Relaxed structures from a DFT study of an adatom of Ge on free-standing monolayer h-BN

They can include metastable forms and reference structures, such as a clean host or a free molecule. Learned potentials proposed many of the starting structures, and made any amorphous part.

A slab (B81GeN81, charge +1, net moment 1 μB), relaxed in HSE06:
163
Lattice="22.4557 0 0 -11.2278 19.4472 0 0 0 16" pbc="T T F"
N 0 1.449 6.828
B 0 4.328 6.841
N 0 5.761 6.847
N 11.228 12.241 6.843
B -1.256 2.176 6.883
B 1.256 2.176 6.885
N -1.249 3.602 6.855
N 1.249 3.602 6.856
N 3.743 3.601 6.935
N 18.713 3.601 6.932
B -2.501 4.328 6.887
B 2.501 4.328 6.888
B 4.995 4.325 6.943
B 17.46 4.325 6.942
N -2.496 5.762 6.877
N 2.496 5.762 6.877
N 4.991 5.762 6.917
N 7.486 5.762 6.943
N 14.97 5.762 6.945
N 17.465 5.762 6.918
B -3.746 6.485 6.896
B -1.249 6.486 6.863
B 1.249 6.486 6.863
B 3.746 6.485 6.894
B 6.24 6.483 6.92
B 8.734 6.482 6.934
B 11.228 6.481 6.939
B 13.722 6.482 6.937
B 16.216 6.483 6.923
N -3.743 7.923 6.895
N -1.248 7.923 6.878
N 1.248 7.923 6.877
N 3.743 7.923 6.892
N 6.238 7.922 6.903
N 8.733 7.922 6.907
N 11.228 7.921 6.908
N 13.723 7.922 6.91
N 16.218 7.922 6.908
B -4.991 8.643 6.902
B -2.496 8.645 6.893
B 0 8.645 6.886
B 2.496 8.645 6.891
B 4.992 8.643 6.897
B 7.486 8.641 6.897
B 9.981 8.64 6.894
B 12.475 8.64 6.896
B 14.97 8.641 6.902
N -4.991 10.084 6.905
N -2.496 10.084 6.911
N 0 10.084 6.91
N 2.496 10.084 6.908
N 4.991 10.084 6.9
N 7.486 10.082 6.884
N 9.98 10.081 6.87
N 12.475 10.081 6.872
N 14.97 10.082 6.889
B -6.238 10.802 6.9
B -3.743 10.804 6.918
B -1.248 10.805 6.923
B 1.248 10.805 6.922
B 3.743 10.804 6.913
B 6.238 10.802 6.895
B 8.733 10.798 6.871
B 11.228 10.797 6.859
B 13.723 10.798 6.874
N -6.239 12.245 6.91
N -3.744 12.246 6.939
N 3.744 12.246 6.935
N 6.239 12.245 6.904
N 8.733 12.242 6.865
N 13.723 12.242 6.869
B -4.99 12.964 6.939
B 4.99 12.964 6.934
B 7.485 12.959 6.893
B 9.979 12.953 6.851
B 12.477 12.953 6.853
B 14.971 12.959 6.898
N -7.487 14.405 6.925
N 7.488 14.406 6.92
N 9.98 14.402 6.86
N 12.476 14.402 6.862
B 8.731 15.113 6.914
B 11.228 15.103 6.86
B 13.725 15.113 6.918
N 11.228 16.558 6.9
B 0 0.044 6.967
B 7.489 0.003 7.047
B 9.981 0.002 7.045
B 12.474 0.002 7.043
B 14.967 0.003 7.042
N 2.491 1.44 7.003
N 4.989 1.442 7.034
N 7.485 1.442 7.034
N 9.98 1.442 7.036
N 12.476 1.442 7.035
N 14.971 1.442 7.031
N 17.467 1.442 7.028
N 19.964 1.44 6.999
B 3.752 2.169 6.989
B 6.243 2.165 7.016
B 8.735 2.163 7.023
B 11.228 2.163 7.025
B 13.72 2.163 7.022
B 16.212 2.165 7.012
B 18.704 2.169 6.985
N 6.238 3.602 6.98
N 8.733 3.602 6.997
N 11.228 3.602 7.002
N 13.723 3.602 6.997
N 16.218 3.602 6.978
B 7.489 4.324 6.973
B 9.981 4.323 6.985
B 12.474 4.323 6.985
B 14.967 4.324 6.973
N 9.981 5.762 6.954
N 12.475 5.762 6.955
N -1.248 12.246 6.952
N 1.248 12.246 6.95
B -2.495 12.965 6.961
B 0 12.966 6.967
B 2.495 12.965 6.958
N -4.993 14.407 6.97
N -2.497 14.407 6.992
N 0 14.407 6.997
N 2.497 14.407 6.989
N 4.993 14.407 6.965
B -6.237 15.123 6.973
B -3.742 15.126 6.998
B -1.247 15.127 7.008
B 1.248 15.126 7.007
B 3.742 15.126 6.994
B 6.237 15.123 6.967
N -8.737 16.566 6.992
N -6.243 16.569 7.024
N -3.746 16.568 7.029
N -1.248 16.568 7.032
N 1.249 16.568 7.03
N 3.746 16.568 7.024
N 6.243 16.569 7.017
N 8.737 16.566 6.987
B -7.48 17.284 7.044
B -4.987 17.288 7.039
B -2.494 17.288 7.038
B 0 17.288 7.038
B 2.494 17.288 7.035
B 4.988 17.288 7.033
B 7.48 17.284 7.038
B 9.978 17.252 7.009
B 12.477 17.252 7.011
N -2.496 18.728 7.048
N 0 18.728 7.047
N 2.496 18.728 7.045
N 4.993 18.729 7.048
B 2.519 0.018 7.104
B 4.999 0.006 7.061
B 17.457 0.006 7.054
B 19.937 0.017 7.099
N -7.491 18.729 7.095
N -4.993 18.729 7.055
N 7.491 18.729 7.089
N -10.001 18.726 7.192
N 10 18.726 7.189
Ge 11.23 18.638 9.172

A slab (B81GeN81, net moment 2 μB), relaxed in HSE06:
163
Lattice="22.4557 0 0 -11.2278 19.4472 0 0 0 16" pbc="T T F"
N -4.99 14.405 6.65
B -3.743 15.126 6.648
N -3.743 16.566 6.649
B 2.498 0.001 6.72
B 4.991 0.001 6.691
B 7.486 0 6.692
B 9.98 0 6.702
B 12.475 0 6.712
B 14.97 0.001 6.72
B 17.462 0.001 6.745
N 2.496 1.441 6.736
N 4.991 1.441 6.719
N 7.485 1.441 6.724
N 9.98 1.441 6.735
N 12.475 1.441 6.74
N 14.97 1.441 6.743
B 3.744 2.162 6.738
B 6.238 2.161 6.737
B 8.733 2.161 6.746
N -3.743 7.923 6.747
N -1.248 7.923 6.748
B -4.99 8.644 6.743
B -2.495 8.644 6.739
B 0 8.644 6.745
N -4.99 10.084 6.721
N -2.495 10.084 6.719
N 0 10.084 6.727
N 2.495 10.084 6.741
N 14.971 10.084 6.734
B -6.238 10.804 6.713
B -3.743 10.804 6.706
B -1.248 10.804 6.71
B 1.248 10.804 6.722
B 3.743 10.804 6.737
B 6.238 10.804 6.749
B 11.228 10.803 6.744
B 13.723 10.804 6.728
N -6.238 12.244 6.683
N -3.743 12.245 6.679
N -1.248 12.245 6.685
N 1.248 12.245 6.698
N 3.743 12.245 6.713
N 6.238 12.244 6.724
N 8.733 12.244 6.729
N 11.228 12.244 6.719
N 13.723 12.244 6.699
B -7.485 12.964 6.68
B -4.99 12.965 6.669
B -2.495 12.965 6.67
B 0 12.965 6.681
B 2.495 12.965 6.696
B 4.99 12.965 6.71
B 7.485 12.963 6.719
B 9.98 12.963 6.72
B 12.476 12.963 6.7
N -7.486 14.405 6.662
N -2.495 14.405 6.652
N 0 14.405 6.665
N 2.495 14.405 6.681
N 4.99 14.405 6.697
N 7.485 14.404 6.709
N 9.98 14.404 6.717
N 12.476 14.404 6.687
B -8.733 15.125 6.677
B -6.238 15.126 6.653
B -1.247 15.126 6.657
B 1.248 15.126 6.672
B 3.743 15.126 6.689
B 6.238 15.125 6.707
B 8.732 15.122 6.725
B 11.229 15.122 6.713
N -8.733 16.566 6.686
N -6.238 16.567 6.654
N -1.247 16.566 6.66
N 1.248 16.566 6.675
N 3.743 16.566 6.692
N 6.238 16.566 6.716
N 11.229 16.564 6.744
B -9.978 17.285 6.731
B -7.485 17.287 6.674
B -4.99 17.287 6.657
B -2.495 17.287 6.662
B 0 17.287 6.675
B 2.495 17.287 6.689
B 4.99 17.287 6.708
N -9.978 18.727 6.747
N -7.485 18.727 6.685
N -4.99 18.727 6.674
N -2.495 18.727 6.681
N 0 18.727 6.693
N 2.495 18.727 6.703
N 4.989 18.727 6.717
B 0.018 0.009 6.842
N 0.001 1.443 6.778
N 17.465 1.441 6.757
N 19.96 1.443 6.786
B -1.247 2.163 6.784
B 1.25 2.163 6.756
B 11.228 2.161 6.753
B 13.722 2.161 6.755
B 16.217 2.162 6.758
B 18.71 2.163 6.769
N -1.247 3.601 6.769
N 1.248 3.602 6.758
N 3.743 3.602 6.758
N 6.238 3.601 6.767
N 8.733 3.601 6.777
N 11.228 3.601 6.781
N 13.723 3.601 6.777
N 16.218 3.602 6.77
N 18.712 3.602 6.766
B -2.496 4.322 6.768
B 0.001 4.322 6.765
B 2.496 4.323 6.763
B 4.991 4.322 6.771
B 7.485 4.322 6.781
B 9.98 4.322 6.787
B 12.475 4.322 6.785
B 14.97 4.322 6.778
B 17.465 4.323 6.769
N -2.495 5.762 6.763
N 0 5.762 6.764
N 2.495 5.763 6.77
N 4.99 5.762 6.783
N 7.485 5.762 6.794
N 9.98 5.762 6.797
N 12.475 5.762 6.792
N 14.97 5.762 6.781
N 17.465 5.763 6.768
B -3.743 6.483 6.76
B -1.248 6.483 6.759
B 1.248 6.483 6.765
B 3.743 6.483 6.777
B 6.238 6.483 6.79
B 8.733 6.482 6.796
B 11.228 6.482 6.794
B 13.723 6.483 6.784
B 16.218 6.483 6.77
N 1.248 7.923 6.758
N 3.743 7.923 6.774
N 6.238 7.923 6.787
N 8.733 7.923 6.793
N 11.228 7.923 6.787
N 13.723 7.923 6.774
N 16.218 7.923 6.758
B 2.495 8.644 6.759
B 4.99 8.643 6.774
B 7.485 8.643 6.784
B 9.98 8.643 6.783
B 12.475 8.643 6.772
B 14.97 8.643 6.756
N 4.99 10.084 6.756
N 7.485 10.084 6.765
N 9.98 10.083 6.764
N 12.476 10.084 6.75
B 8.733 10.803 6.753
N 8.732 16.564 6.755
B 7.483 17.285 6.752
B 9.981 17.266 6.833
N 7.483 18.727 6.766
B 19.944 0.009 6.851
N 9.981 18.725 6.953
Ge 9.99 18.708 9.352

A slab (B81GeN81, charge -1, net moment 1 μB), relaxed in r2SCAN+rVV10:
163
Lattice="22.4948 0 0 -11.2474 19.4811 0 0 0 16" pbc="T T F"
N -3.747 7.937 6.647
N 16.248 7.937 6.648
B -4.996 8.658 6.642
N -4.998 10.102 6.637
N -2.498 10.102 6.645
B -6.248 10.825 6.647
B -3.748 10.823 6.642
N -3.748 12.266 6.649
B 9.997 -0.001 6.733
B 12.498 -0.001 6.737
N 9.998 1.443 6.737
N 12.498 1.442 6.732
B 11.248 2.163 6.731
B 13.751 2.163 6.733
N 8.749 3.608 6.749
N 11.249 3.607 6.725
N 13.749 3.607 6.716
N 16.249 3.607 6.729
B -2.491 4.322 6.749
B 9.998 4.328 6.733
B 12.5 4.328 6.712
B 15.002 4.327 6.708
B 17.504 4.324 6.722
N -2.497 5.772 6.693
N 0.001 5.775 6.726
N 9.999 5.772 6.725
N 12.499 5.772 6.698
N 14.999 5.772 6.681
N 17.499 5.771 6.678
B -3.744 6.49 6.671
B -1.247 6.491 6.693
B 1.25 6.492 6.726
B 8.748 6.494 6.735
B 11.249 6.494 6.708
B 13.75 6.493 6.682
B 16.251 6.492 6.667
N -1.249 7.938 6.667
N 1.25 7.939 6.701
N 3.749 7.938 6.731
N 6.249 7.937 6.741
N 8.749 7.937 6.729
N 11.249 7.938 6.702
N 13.748 7.937 6.67
B -2.497 8.657 6.651
B 0.001 8.657 6.68
B 2.499 8.658 6.714
B 4.998 8.658 6.736
B 7.498 8.659 6.737
B 9.998 8.661 6.718
B 12.499 8.661 6.686
B 14.999 8.659 6.656
N 0 10.102 6.674
N 2.499 10.102 6.71
N 4.999 10.102 6.735
N 7.498 10.102 6.74
N 9.998 10.103 6.725
N 12.498 10.103 6.69
N 14.998 10.102 6.654
B -1.249 10.822 6.661
B 1.25 10.823 6.695
B 3.749 10.823 6.727
B 6.249 10.824 6.744
B 8.749 10.827 6.743
B 11.248 10.828 6.719
B 13.748 10.827 6.678
N -6.247 12.267 6.656
N -1.249 12.266 6.667
N 1.249 12.266 6.7
N 3.748 12.265 6.733
N 11.248 12.268 6.743
N 13.748 12.268 6.693
B -7.499 12.993 6.684
B -4.999 12.989 6.659
B -2.499 12.988 6.664
B 0 12.987 6.689
B 2.499 12.987 6.723
B 12.497 12.996 6.738
N -7.497 14.432 6.708
N -4.997 14.43 6.676
N -2.498 14.43 6.678
N 0 14.43 6.7
N 2.498 14.429 6.732
B -6.249 15.155 6.705
B -3.749 15.153 6.686
B -1.25 15.152 6.696
B 1.25 15.152 6.722
N -6.245 16.594 6.736
N -3.747 16.594 6.707
N -1.249 16.594 6.71
N 1.249 16.594 6.73
B -5.001 17.317 6.734
B -2.5 17.316 6.716
B 0 17.316 6.724
B 2.5 17.316 6.747
N -2.498 18.759 6.732
N 0 18.759 6.73
N 2.498 18.758 6.747
B 7.496 -0.001 6.752
B 15 -0.002 6.762
N 5 1.443 6.835
N 7.499 1.443 6.765
N 14.998 1.442 6.751
N 17.497 1.442 6.812
B 6.243 2.162 6.796
B 8.746 2.163 6.75
B 16.254 2.161 6.765
B 18.759 2.158 6.836
N -1.247 3.61 6.799
N 1.251 3.613 6.832
N 3.75 3.609 6.833
N 6.249 3.608 6.789
N 18.749 3.607 6.762
B 0.002 4.325 6.787
B 2.495 4.325 6.807
B 4.994 4.325 6.795
B 7.496 4.327 6.763
N 2.5 5.774 6.755
N 4.999 5.773 6.765
N 7.499 5.772 6.75
B 3.747 6.492 6.751
B 6.247 6.492 6.752
N 6.247 12.265 6.754
N 8.748 12.267 6.762
B 4.999 12.988 6.751
B 7.498 12.99 6.77
B 9.999 12.996 6.777
N 4.996 14.429 6.762
N 7.495 14.428 6.792
N 9.998 14.431 6.824
N 12.499 14.433 6.778
B -8.749 15.162 6.764
B 3.749 15.152 6.753
B 6.249 15.153 6.79
B 8.747 15.156 6.834
B 11.249 15.166 6.848
N -8.744 16.596 6.811
N 3.747 16.593 6.76
N 6.244 16.592 6.807
B -7.501 17.32 6.797
B 5 17.316 6.787
N -7.493 18.758 6.838
N -4.996 18.759 6.76
N 4.996 18.758 6.785
B -6.254 19.479 6.811
B 6.252 19.478 6.827
N 19.996 1.446 6.933
B -1.229 2.158 6.939
B 3.738 2.158 6.886
N 8.74 16.589 6.883
N 11.25 16.593 6.941
B -9.993 17.337 6.947
B 7.498 17.316 6.863
N 7.489 18.756 6.879
B 19.987 -0.001 7.019
N 2.503 1.445 6.979
B 1.235 2.159 6.962
B 9.992 17.31 7.023
B -8.76 19.471 6.965
N 0.004 1.465 7.074
N 9.979 18.749 7.123
N -9.976 18.752 7.079
B 0.016 0.01 7.484
Ge 10.288 18.931 9.363

A slab (B81GeN81, charge -1, net moment 3 μB), relaxed in HSE06:
163
Lattice="22.4557 0 0 -11.2278 19.4472 0 0 0 16" pbc="T T F"
B 2.489 -0.002 6.243
B 19.968 -0.002 6.243
N 0 1.443 6.198
N 2.495 1.44 6.237
N 19.961 1.44 6.239
B -1.243 2.155 6.242
B 1.243 2.155 6.241
N 11.228 16.566 6.237
B -9.982 17.293 6.242
B 9.983 17.293 6.241
N -9.978 18.726 6.198
N 9.979 18.726 6.198
B 0 0 6.253
B 4.985 -0.002 6.291
B 7.482 -0.001 6.33
B 14.974 -0.001 6.33
B 17.471 -0.002 6.291
N 4.99 1.44 6.292
N 7.485 1.44 6.335
N 14.971 1.44 6.337
N 17.466 1.44 6.295
B 3.736 2.157 6.278
B 6.233 2.158 6.321
B 16.223 2.158 6.325
B 18.72 2.157 6.281
N -1.247 3.602 6.257
N 1.248 3.602 6.255
N 3.742 3.601 6.288
N 6.237 3.601 6.329
N 16.219 3.601 6.334
N 18.714 3.601 6.293
B -2.491 4.317 6.289
B 0 4.317 6.272
B 2.491 4.317 6.285
B 4.986 4.318 6.317
B 17.47 4.318 6.323
N -2.494 5.762 6.304
N 0 5.763 6.29
N 2.495 5.762 6.299
N 4.99 5.762 6.326
N 17.467 5.762 6.333
B -3.74 6.48 6.326
B -1.246 6.479 6.305
B 1.247 6.479 6.303
B 3.74 6.48 6.319
B 6.235 6.481 6.345
N -3.742 7.923 6.333
N -1.247 7.923 6.317
N 1.248 7.923 6.314
N 3.742 7.923 6.326
N 6.237 7.923 6.346
B -4.988 8.643 6.346
B -2.494 8.642 6.329
B 0 8.642 6.32
B 2.494 8.642 6.323
B 4.989 8.643 6.337
N -4.989 10.084 6.344
N -2.494 10.084 6.333
N 0 10.084 6.326
N 2.495 10.084 6.327
N 4.99 10.084 6.335
N 7.485 10.084 6.346
B -6.237 10.805 6.346
B -3.742 10.804 6.339
B -1.247 10.803 6.332
B 1.248 10.803 6.329
B 3.743 10.804 6.331
B 6.238 10.805 6.338
B 8.733 10.807 6.344
B 11.228 10.807 6.348
B 13.723 10.807 6.349
N -6.237 12.245 6.335
N -3.742 12.244 6.336
N -1.247 12.244 6.333
N 1.248 12.244 6.33
N 3.742 12.244 6.328
N 6.237 12.245 6.327
N 8.733 12.245 6.326
N 11.228 12.245 6.326
N 13.724 12.245 6.331
B -7.486 12.968 6.326
B -4.99 12.966 6.333
B -2.495 12.965 6.335
B 0 12.965 6.334
B 2.496 12.965 6.33
B 4.991 12.966 6.325
B 7.486 12.968 6.32
B 9.981 12.97 6.316
B 12.475 12.97 6.319
N -7.484 14.405 6.307
N -4.989 14.405 6.323
N -2.494 14.405 6.333
N 0 14.405 6.335
N 2.495 14.405 6.329
N 4.99 14.405 6.317
N 7.485 14.405 6.301
N 9.98 14.406 6.288
N 12.476 14.406 6.29
B -8.734 15.131 6.289
B -6.239 15.128 6.311
B -3.743 15.126 6.329
B -1.248 15.125 6.337
B 1.248 15.125 6.335
B 3.744 15.126 6.324
B 6.24 15.128 6.305
B 8.735 15.131 6.285
B 11.228 15.133 6.277
N -8.732 16.566 6.259
N -6.237 16.566 6.297
N -3.742 16.565 6.325
N -1.247 16.565 6.339
N 1.248 16.565 6.338
N 3.742 16.565 6.322
N 6.237 16.566 6.293
N 8.732 16.566 6.256
B -7.489 17.289 6.277
B -4.993 17.287 6.313
B -2.496 17.286 6.336
B 0 17.286 6.344
B 2.497 17.286 6.334
B 4.993 17.287 6.31
B 7.49 17.289 6.274
N -7.484 18.726 6.259
N -4.99 18.726 6.309
N -2.495 18.726 6.34
N 0 18.726 6.35
N 2.495 18.726 6.339
N 4.99 18.726 6.308
N 7.485 18.726 6.259
B 9.98 -0.001 6.351
B 12.477 -0.001 6.351
N 9.98 1.44 6.358
N 12.476 1.44 6.359
B 8.731 2.159 6.354
B 11.228 2.159 6.366
B 13.726 2.159 6.356
N 8.733 3.601 6.36
N 11.228 3.601 6.373
N 13.724 3.601 6.363
B 7.482 4.32 6.351
B 9.98 4.32 6.372
B 12.477 4.32 6.374
B 14.974 4.32 6.355
N 7.485 5.762 6.355
N 9.98 5.762 6.375
N 12.476 5.762 6.378
N 14.971 5.762 6.362
B 8.732 6.482 6.368
B 11.228 6.482 6.378
B 13.725 6.482 6.372
B 16.221 6.481 6.352
N 8.733 7.923 6.365
N 11.228 7.923 6.374
N 13.724 7.923 6.37
N 16.219 7.923 6.354
B 7.484 8.644 6.354
B 9.98 8.644 6.367
B 12.476 8.644 6.37
B 14.972 8.644 6.362
N 9.98 10.084 6.354
N 12.476 10.084 6.357
N 14.971 10.084 6.354
Ge -11.225 19.445 9.802

A slab (B81GeN81, charge -1, net moment 1 μB), relaxed in HSE06:
163
Lattice="22.4557 0 0 -11.2278 19.4472 0 0 0 16" pbc="T T F"
N -3.742 7.923 6.641
N -1.247 7.924 6.643
N 16.219 7.923 6.645
B -4.988 8.642 6.635
B -2.494 8.642 6.63
B 0 8.642 6.634
B 2.494 8.642 6.644
B 14.972 8.644 6.646
N -4.99 10.084 6.622
N -2.495 10.084 6.611
N 0 10.084 6.612
N 2.495 10.084 6.624
N 4.989 10.084 6.643
N 14.971 10.085 6.643
B -6.237 10.806 6.633
B -3.742 10.804 6.613
B -1.248 10.803 6.606
B 1.247 10.803 6.613
B 3.742 10.804 6.631
N -6.237 12.245 6.636
N -3.742 12.245 6.608
N -1.248 12.244 6.598
N 1.247 12.244 6.606
N 3.741 12.244 6.63
B -4.991 12.967 6.626
B -2.496 12.965 6.604
B 0 12.965 6.602
B 2.495 12.965 6.62
N -4.989 14.405 6.637
N -2.495 14.405 6.609
N 0 14.405 6.605
N 2.494 14.405 6.626
B -3.744 15.126 6.63
B -1.248 15.126 6.611
B 1.248 15.125 6.619
N -3.742 16.565 6.647
N -1.248 16.566 6.622
N 1.247 16.565 6.629
B -2.497 17.286 6.642
B 0 17.286 6.631
N 0 18.726 6.643
B 7.481 -0.001 6.692
B 9.979 -0.001 6.655
B 12.476 -0.001 6.657
B 14.973 -0.002 6.701
N 7.485 1.44 6.705
N 9.98 1.44 6.665
N 12.476 1.44 6.665
N 14.971 1.44 6.705
B 6.231 2.157 6.746
B 8.73 2.159 6.685
B 11.228 2.159 6.665
B 13.727 2.159 6.682
B 16.226 2.157 6.74
N 6.237 3.601 6.735
N 8.732 3.601 6.686
N 11.228 3.601 6.667
N 13.724 3.601 6.678
N 16.22 3.6 6.717
B 4.984 4.317 6.747
B 7.481 4.319 6.702
B 9.979 4.321 6.674
B 12.477 4.32 6.669
B 14.975 4.319 6.688
B 17.473 4.317 6.724
N -2.493 5.762 6.698
N 0.001 5.765 6.713
N 2.495 5.763 6.716
N 4.989 5.762 6.706
N 7.485 5.762 6.686
N 9.98 5.762 6.67
N 12.476 5.762 6.663
N 14.972 5.762 6.669
N 17.467 5.761 6.684
B -3.738 6.479 6.674
B -1.246 6.479 6.683
B 1.246 6.48 6.693
B 3.74 6.48 6.694
B 6.235 6.481 6.685
B 8.731 6.482 6.673
B 11.228 6.483 6.664
B 13.725 6.482 6.661
B 16.222 6.48 6.666
N 1.247 7.924 6.65
N 3.742 7.923 6.66
N 6.237 7.923 6.665
N 8.733 7.923 6.666
N 11.228 7.924 6.662
N 13.724 7.923 6.653
B 4.989 8.643 6.655
B 7.484 8.644 6.664
B 9.98 8.646 6.667
B 12.476 8.646 6.66
N 7.485 10.084 6.663
N 9.98 10.085 6.675
N 12.476 10.085 6.666
B 6.237 10.805 6.657
B 8.733 10.808 6.679
B 11.228 10.81 6.684
B 13.723 10.809 6.661
N 6.236 12.244 6.665
N 8.732 12.246 6.702
N 11.228 12.247 6.712
N 13.723 12.247 6.677
B -7.486 12.97 6.667
B 4.99 12.966 6.654
B 7.485 12.968 6.699
B 9.981 12.973 6.736
B 12.475 12.974 6.718
N -7.485 14.407 6.69
N 4.988 14.404 6.669
N 7.482 14.404 6.73
B -6.24 15.129 6.677
B 3.743 15.126 6.655
B 6.238 15.127 6.717
N -6.235 16.565 6.707
N 3.74 16.565 6.67
N 6.233 16.564 6.748
B -4.993 17.287 6.688
B 2.496 17.286 6.655
B 4.992 17.286 6.718
N -4.989 18.726 6.713
N -2.495 18.726 6.658
N 2.494 18.726 6.666
N 4.987 18.725 6.731
N 4.99 1.44 6.799
N 17.466 1.439 6.797
B 18.726 2.154 6.84
N -1.245 3.603 6.811
N 1.248 3.606 6.827
N 3.742 3.602 6.8
N 18.715 3.601 6.772
B -2.487 4.315 6.76
B 0.001 4.317 6.786
B 2.489 4.317 6.782
N 9.979 14.406 6.793
N 12.476 14.408 6.765
B -8.735 15.136 6.753
B 8.732 15.13 6.797
B 11.228 15.14 6.834
N -8.73 16.567 6.805
B -7.489 17.29 6.78
B 7.485 17.286 6.833
N -7.481 18.725 6.823
B -6.245 19.445 6.779
B 6.241 19.444 6.8
N 19.96 1.443 6.946
B 3.731 2.154 6.86
N 8.725 16.56 6.863
N 11.23 16.564 6.942
N 7.476 18.723 6.865
N 2.499 1.443 6.97
B -1.227 2.154 6.955
B 1.232 2.155 6.965
B -9.976 17.307 6.951
B 9.974 17.281 7.02
B -8.745 19.437 6.963
B 8.725 19.444 7.022
N 0.004 1.463 7.092
N -9.959 18.719 7.089
N 9.959 18.714 7.14
B 0.015 0.008 7.505
Ge 10.302 18.91 9.402

A slab (B81GeN81, charge -2, net moment 2 μB), relaxed in r2SCAN+rVV10:
163
Lattice="22.4948 0 0 -11.2474 19.4811 0 0 0 16" pbc="T T F"
N -2.498 5.774 6.436
N 0 5.774 6.436
N 2.499 5.773 6.445
N 17.498 5.773 6.445
B -3.746 6.492 6.428
B -1.249 6.492 6.422
B 1.248 6.492 6.428
B 3.747 6.493 6.443
B 16.25 6.493 6.443
N -3.748 7.938 6.4
N -1.249 7.938 6.391
N 1.25 7.938 6.401
N 3.749 7.937 6.425
N 16.248 7.937 6.424
B -4.997 8.659 6.409
B -2.498 8.658 6.389
B 0 8.658 6.39
B 2.499 8.659 6.41
B 4.998 8.661 6.443
B 14.998 8.661 6.442
N -4.997 10.101 6.399
N -2.498 10.102 6.375
N 0 10.102 6.375
N 2.499 10.101 6.401
N 4.998 10.102 6.445
N 14.998 10.102 6.444
B -6.248 10.825 6.427
B -3.749 10.823 6.389
B -1.249 10.823 6.376
B 1.25 10.823 6.39
B 3.75 10.825 6.428
N -6.246 12.265 6.435
N -3.747 12.265 6.39
N -1.249 12.265 6.375
N 1.249 12.265 6.391
N 3.748 12.265 6.436
B -5 12.988 6.421
B -2.499 12.987 6.389
B 0.001 12.987 6.389
B 2.501 12.988 6.422
N -4.997 14.429 6.435
N -2.498 14.43 6.399
N 0 14.43 6.4
N 2.498 14.429 6.436
B -3.751 15.151 6.427
B -1.249 15.151 6.409
B 1.252 15.151 6.428
N -3.748 16.594 6.444
N -1.249 16.594 6.424
N 1.25 16.594 6.444
B -2.501 17.314 6.442
B 0.003 17.314 6.442
N 4.998 1.442 6.527
N 7.498 1.442 6.48
N 9.998 1.442 6.465
N 12.499 1.442 6.48
N 14.999 1.442 6.527
B 3.738 2.157 6.54
B 6.242 2.16 6.497
B 8.746 2.162 6.472
B 11.25 2.162 6.472
B 13.755 2.16 6.497
B 16.259 2.157 6.54
N -1.249 3.612 6.51
N 1.249 3.609 6.506
N 3.748 3.607 6.497
N 6.248 3.607 6.481
N 8.748 3.607 6.47
N 11.249 3.607 6.47
N 13.749 3.607 6.481
N 16.249 3.607 6.497
N 18.748 3.609 6.506
B -2.496 4.325 6.485
B -0.002 4.325 6.485
B 2.494 4.325 6.484
B 4.994 4.326 6.478
B 7.496 4.328 6.472
B 9.998 4.329 6.47
B 12.501 4.328 6.472
B 15.003 4.326 6.479
B 17.503 4.325 6.484
N 4.998 5.772 6.456
N 7.498 5.773 6.465
N 9.998 5.773 6.47
N 12.499 5.773 6.465
N 14.999 5.772 6.456
B 6.247 6.495 6.46
B 8.748 6.497 6.472
B 11.249 6.497 6.472
B 13.75 6.495 6.459
N 6.248 7.938 6.456
N 8.748 7.938 6.48
N 11.248 7.938 6.48
N 13.748 7.938 6.455
B 7.499 8.665 6.478
B 9.998 8.667 6.497
B 12.498 8.665 6.478
N 7.498 10.103 6.496
N 9.998 10.104 6.526
N 12.498 10.104 6.496
B 6.25 10.83 6.484
B 8.749 10.837 6.539
B 11.248 10.837 6.539
B 13.747 10.83 6.483
N 6.247 12.266 6.505
N 13.749 12.267 6.504
B -7.5 12.992 6.484
B 5.002 12.992 6.485
N -7.494 14.429 6.507
N 4.996 14.428 6.509
B -6.253 15.152 6.483
B 3.754 15.152 6.485
N -6.248 16.593 6.504
N 3.749 16.593 6.505
B -5.005 17.313 6.483
B 2.507 17.314 6.484
N -5 18.758 6.496
N -2.499 18.758 6.455
N 0.001 18.758 6.455
N 2.501 18.758 6.496
B -6.26 19.475 6.54
B -3.754 19.478 6.478
B -1.249 19.478 6.459
B 1.256 19.478 6.478
B 3.762 19.475 6.54
N -0.001 1.447 6.617
N 2.498 1.443 6.591
N 17.499 1.443 6.59
N 19.998 1.446 6.618
B 1.24 2.156 6.575
B 18.757 2.156 6.575
B 21.246 2.157 6.589
N 8.748 12.268 6.588
N 11.249 12.268 6.588
B 7.501 13.001 6.573
B 12.495 13.001 6.573
N 7.495 14.43 6.616
N 12.501 14.43 6.615
B 6.256 15.156 6.588
B 13.741 15.156 6.587
N -8.745 16.592 6.615
N 6.247 16.592 6.617
B -7.511 17.312 6.573
B 5.012 17.312 6.574
N -7.499 18.758 6.59
N 5.001 18.758 6.589
B 9.998 13.011 6.651
B -8.767 19.47 6.654
B 6.27 19.47 6.652
N 9.998 14.429 6.756
B 8.748 15.178 6.767
B 11.249 15.179 6.766
B 7.521 17.303 6.767
B 12.475 17.302 6.765
N -9.996 18.76 6.761
N 7.498 18.76 6.758
B 8.773 19.468 6.768
B 11.224 19.468 6.767
N 8.732 16.586 6.898
N 11.264 16.586 6.897
N 9.999 18.778 6.899
B 9.998 17.316 7.397
Ge 9.945 17.279 9.625
